## InCdSbSe (112̄0) surface (R3m, rhombohedral), 13.4 Å slab
DFT-HSE06 results
surface energy: 0.3 J/m²

## Pt-Co-Ni-Ga compound Pt₄Co₃NiGa₄ (P1̄, triclinic)
DFT-r2SCAN results
density: 13.23 g/cm³
mean distance to the nearest neighbour: 2.556 Å
lattice constant a: 4.590 Å
lattice constant b: 6.221 Å
lattice constant c: 6.463 Å
mean distance from Ni to its 12 nearest neighbours: 2.686 Å

## pyrite-type PdN₂, neutral interstitial H, 48-atom supercell
DFT-HSE06 results
theoretical gap between filled and empty levels: 0.000 eV

## W3GeSi5 (I4mm), (110) surface, 9.1 Å film
optB88-vdW results
remark: doubtful: it includes the strain energy of another functional's geometry
surface energy: 2.2 J/m²

## AgSO₄ (P1̄, triclinic), neutral vacant O site (site 2 of 4), 36-atom supercell, elemental reference states
r2SCAN+D3(BJ) results
remark: doubtful: it includes the strain energy of another functional's geometry
defect formation energy: 2.0 eV

## Sc5SbSe5 (C2/m), (100) surface, 5.8 Å film
DFT-HSE06 results
ionization potential: 3.9 eV

## La-Ag-Zn compound LaAgZn₂ (Fm3̄m, cubic), (1 1 0) face, 12.1 Å slab
HISS results
remark: doubtful: it includes the strain energy of another functional's geometry
surface energy: 0.9 J/m²

## Rh-Co-Al compound Rh₄CoAl₅ (P4/mmm, tetragonal), (1 1 0) face, 8.3 Å slab
PBEsol+DMFT results
largest lasting moment of a d shell in the paramagnet: 0.374 μB
largest instantaneous moment of a d shell: 1.420 μB
mass enhancement of the quasiparticles: 1.276

## BaCuSn (C2/m), (110) surface, 8.3 Å film
DFT-PBEsol results
work function: 3.9 eV

## Cu₃Ta₂O₈ (copper tantalum oxide) (P1̄, triclinic)
DFT-HSE06 results
remark: not the ground state
energy of formation: -1.9 eV per atom

## Nb-Cr-Al compound Nb₅Cr₄Al (P4/mmm, tetragonal), (1 0 1) face, 12.2 Å slab
DFT-PBEsol results
density of states within about 0.2 eV of the Fermi level: 0.960 states/eV per atom
spin polarisation near the Fermi level: -1.07 %
largest spin moment on one atom: 2.660 μB

## AgAuS₂ (silver gold sulfide) (C2/m, monoclinic), (0 1 0) face, 7.2 Å slab
DFT (LDA) results
density of states within about 0.2 eV of the Fermi level: 0.464 states/eV per atom

## Y-Pt-Ga compound Y₂PtGa₈ (P4/mmm, tetragonal), neutral vacant Ga site (site 2 of 3), 33-atom supercell, elemental reference states
DFT-r2SCAN results
defect formation energy: 0.9 eV

## Ba2AuSe (Pmmn)
DFT-r2SCAN results
theoretical band gap: 0.0 eV

## ordered Ge₀.₅Si₀.₅O₂ (P4̄2₁m, tetragonal)
LAK results
theoretical widest gap near the Fermi level: 4.233 eV
theoretical gap between filled and empty levels: 4.233 eV

## Nb-Ir-Zn compound Nb₃Ir₄Zn (P4/mmm, tetragonal), (1 1 0) face, 10.1 Å slab
DFT-PBEsol results
density of states within about 0.2 eV of the Fermi level: 0.869 states/eV per atom

## Ir-Ni compound Ir₄Ni (I4/m, tetragonal), (1 0 0) face, 11.9 Å slab
vdW-DF3-opt2 results
density of states within about 0.2 eV of the Fermi level: 1.279 states/eV per atom

## Ta-Nb-Ru compound Ta₂Nb₃Ru (Cmmm, orthorhombic), (0 1 0) face, 20.4 Å slab
BEEF-vdW results
remark: doubtful: it includes the strain energy of another functional's geometry
surface energy: 2.4 J/m²

## VCr2Mn (I4/mmm), (100) surface, 6.0 Å film
PET-OMat-S (machine-learned potential) results
surface energy: 3.0 J/m²

## Y2Mn3FeGe4 (C222)
DFT-r2SCAN results
theoretical band gap: 0.0 eV

## GaInCu₂Pd₂Hf₂ (P4̄m2, tetragonal), neutral vacant Ga site, 32-atom supercell, elemental reference states
DFT-HSE06 results
remark: doubtful: it includes the strain energy of another functional's geometry
defect formation energy: 3.2 eV

## EuTaO₄ (europium tantalum oxide) (C2/c, monoclinic), substitutional Cl on the O site (3-fold site), 1 of 16 replaced
SevenNet-l3i5 (machine-learned potential) results
substitution energy: 0.8 eV

## NbAl3 (Pm-3m)
DFT-PBEsol results
density of states within about 0.4 eV of the Fermi level: 0.549 states/eV per atom

## B20 RuGe, substitutional Zr on the Ru site, 1 of 16 replaced
rVV10 results
remark: doubtful: the moment doesn't fit the electron count, so bands are partly filled on this k-mesh
net spin moment of the cell: 1.681 μB
largest spin moment on one atom: 0.239 μB

## HfNb5C4 (C2/m)
DFT-r2SCAN results
density of states within about 0.2 eV of the Fermi level: 0.374 states/eV per atom

## GaAlNa₂P₂H₂ (Cm, monoclinic)
DFT-r2SCAN results
hole mass (harmonic mean over directions): 0.730 m_e
energy of mixing from NaAlPH and NaGaPH in the P63mc structure: 1.675 meV/atom

## Cu₂Ge (copper germanide) (P4/nmm, tetragonal), (0 0 1) face, 11.9 Å slab
DFT-r2SCAN results
remark: doubtful
density of states within about 0.2 eV of the Fermi level: 0.388 states/eV per atom

## CdK₂GeSe₂S₂ (C2, monoclinic)
DFT (LDA) results
remark: doubtful: it includes the strain energy of another functional's geometry
energy of mixing from K2CdGeSe4 and K2CdGeS4 in the I-42m structure: 5.565 meV/atom

## La-Pd-Bi compound LaPdBi₂ (P4/nmm, tetragonal), (1 0 1) face, 8.4 Å slab
DFT-r2SCAN results
surface energy: 0.6 J/m²

## L12 PtFe₃, substitutional Sn on the Fe site, 1 of 24 replaced
vdW-DF2 results
remark: doubtful: the cells may differ in a second way, such as a distortion that only some of them made, so their differences needn't come from the stated change
density of states within about 0.4 eV of the Fermi level: 1.194 states/eV per atom
spin polarisation near the Fermi level: -32.94 %
net spin moment of the cell: 61.13 μB
largest spin moment on one atom: 2.701 μB

## Sc-Ga-Al compound Sc₂Ga₈Al (P4/mmm, tetragonal), neutral vacant Al site, 44-atom supercell, elemental reference states
DFT-r2SCAN results
remark: doubtful
defect formation energy: 0.1 eV

## YMnCrSi2 (I-4m2), neutral Y-on-Cr antisite, 25-atom cell
DFT-HSE06 results
density of states within about 0.4 eV of the Fermi level: 0.289 states/eV per atom
spin polarisation near the Fermi level: 7.94 %
net spin moment of the cell: 5.24 μB
largest spin moment on one atom: 3.890 μB